Simulation summary

Compound; Symmetry; Functional; V/N [Å3/atom]
rhombohedral ordered Na₀.₅Li₀.₅Ta₀.₅Nb₀.₅O₃; R3, No. 146; MACE-MPA-0 (machine-learned potential); 12.5
trigonal cesium bismuth molybdate; P3̄m1, No. 164; LDA; 20.0